DFT results

Q: What does HSE06 give for rubidium substituting for barium (Rb(Ba)) in monoclinic Ba₂BiO₆Ta (1 in every 8 substituted) (remark: doubtful: it includes the strain energy of another functional's geometry)?
A: The substitution energy is 3.87 eV.

Q: What does MS-B86bl give for the (110) facet of tetragonal Pb₄SSe₄Sn (I4/m, tetragonal) (thickness t = 13.5 Å)?
A: The ionization potential is 4.30 eV.

Task: estimate the r2SCAN+D3(BJ) result for a sheet of Hf2Ti2Se7Te (Pm) (1 layer).
Answer: cleavage energy 0.37 J/m2

Q: What does PET-OMat-S (machine-learned potential) give for cubic Cs₂F₆RuTl (Fm3̄m, cubic)?
A: The mean atomic volume is 20.9 Å^3/atom.

Q: What does rVV10 give for antimony substituting for selenium (Sb(Se)) (site 3 of 4) in orthorhombic MoSe₈Ti₂W (Imm2, orthorhombic) (1 in every 16 substituted)?
A: The N(E) within ~0.4 eV of E_F is 0.396 states/eV per atom.

Task: estimate the HISS result for the (100) surface of Hf2WIrO8 (Cmm2) (10.2 Å film) (remark: doubtful: the run may have ended in a false, metastable or unconverged electronic or spin state).
Answer: electron work function 6.28 eV

Q: What does MS-B86bl give for triclinic BC₃Sc₄Ta₂ (P1, triclinic) (remark: doubtful: it includes the strain energy of another functional's geometry)?
A: The energy relative to the composition-weighted average of Sc₂TaC₂ and Sc₂TaB₂ in their C2/c forms is -2.402 meV atom⁻¹.

Q: What does r2SCAN give for a neutral vacant nitrogen site (Va(N)) in rhombohedral NPdTi₂ (R3̄m, rhombohedral) (28-atom supercell, elemental reference states)?
A: The defect formation enthalpy ΔH_f is 4.54 eV.